r2SCAN+rVV10 run on Y6CTe5 (C2/m) finished: interband part of Im ε(ω) at a photon energy of 3 eV = 6.0, interband part of Im ε(ω) at a photon energy of 5 eV = 11